First-principles data

rev-vdW-DF2 predicts that the reaction SiH3N(CH3)2* → SiH2N(CH3)2* + H* on Si-terminated IrSi(011) (axes b < a < c) precovered with 7.6 Si per nm² (1.57 nm² cell) has a Si-H distance in the transition state (breaking bond) of 1.61 Å, a magnitude of the transition state's imaginary frequency (rigid slab) of 122 cm-1, a net Bader charge on the adsorbate in the transition state of -0.29 e and a zero-point correction to the forward barrier of -0.06 eV. rev-vdW-DF2 predicts that the reaction SiH3F* → SiH2F* + H* on Si-terminated HfSi(210) (axes b < c < a) has a Si-H distance in the transition state (breaking bond) of 1.97 Å, a magnitude of the transition state's imaginary frequency (rigid slab) of 544 cm-1, a net Bader charge on the adsorbate in the transition state of -0.85 e and a zero-point correction to the forward barrier of -0.09 eV. rev-vdW-DF2 predicts that the reaction SiH3Cl* → SiH2Cl* + H* on Si-terminated MnP-type RhSi(011) (axes b < a < c) precovered with 4.4 CH2CHCH2 per nm² (A = 1.58 nm²) (remark: the layer rearranges into a higher form than its reference, and a lower one may exist; DFT didn't follow the whole path) has a Si-H distance in the transition state (breaking bond) of 2.79 Å, a magnitude of the transition state's imaginary frequency (rigid slab) of 298 cm-1, a net Bader charge on the adsorbate in the transition state of -0.57 e and a zero-point correction to the forward barrier of -0.09 eV. rev-vdW-DF2 predicts that the elementary step Si2H6* → SiH3SiH2* + H* on the Si termination of NbSi2(10-12) at 16.3 nm⁻² F precoverage (A = 1.53 nm²) (remark: the layer has a lower arrangement that the search missed; the surface itself rearranges; the layer rearranges into a higher form than its reference, and a lower one may exist; may include a further rebuilding of the surface) has a Si-H distance in the transition state (breaking bond) of 1.79 Å, a magnitude of the transition state's imaginary frequency (rigid slab) of 482 cm-1, a net Bader charge on the adsorbate in the transition state of 0.02 e and a zero-point correction to the forward barrier of -0.07 eV. rev-vdW-DF2 gives SiH3CH3(ads) → SiH2CH3(ads) + H(ads) on Si-terminated tetragonal WSi2(112), N(CH3)2-precovered at 4.0 nm⁻² (A = 1.24 nm²) a Si-H distance in the transition state (breaking bond) of 1.89 Å, a magnitude of the transition state's imaginary frequency (rigid slab) of 75 cm-1, a net Bader charge on the adsorbate in the transition state of -0.36 e and a zero-point correction to the forward barrier of -0.04 eV. rev-vdW-DF2 gives the conversion of surface-bound cyclo[C(CH3)(SiH2)CHCHCHCH] to surface-bound cyclo[C(CH3)(SiH)CHCHCHCH] and one hydrogen adatom on the scandium/silicon-terminated (010) face of ScSi (cell edges c < a < b) a Si-H distance in the transition state (breaking bond) of 2.46 Å, a magnitude of the transition state's imaginary frequency (rigid slab) of 376 cm-1, a net Bader charge on the adsorbate in the transition state of -1.24 e and a zero-point correction to the forward barrier of -0.12 eV.